compound  space group  case  method  density of states N(E) averaged over approximately EF ± 0.2 eV [states/eV per atom]  average Fermi velocity [10⁵ m/s]  spin polarisation near the Fermi level [%]  maximum local spin moment [Bohr magnetons]  strain energy Es [meV atom⁻¹]  τ [GPa]
Heusler TiCo2Mn  Fm-3m  +1.2% shear strain between [110] and [001]  DFT-PBE  0.486  2.985  59.75  3.114  0.595  1.254